Simulation summary

rhombohedral Ca₂NbBiO₆ [R3] by LDA → calculated smallest direct gap 2.879 eV
Hf2PtS6 [C2/m], at 6 GPa by optB88-vdW (remark: doubtful) → hole mass (harmonic mean over directions) 0.868 m_e
tetragonal YFeB [P4/nmm] by PBEsol → orbital moment of the most magnetic element 0.021 μB, Poisson's ratio (Hill average) 0.232, longitudinal speed of sound in a polycrystal 4.880 km/s, transverse speed of sound in a polycrystal 2.882 km/s, elastic Debye temperature 380.8 K
tetragonal Sc₂LiGa₂ [P4/mbm] by SCAN (remark: doubtful: it includes the strain energy of another functional's geometry) → formation energy -0.52 eV/atom